Computed values

Compound  Space group  experiment  Theory  Compression modulus [GPa]
FeO  P-1  FeO (NaCl type, Fm-3m): bulk modulus 153 GPa  r²SCAN+U+rVV10  171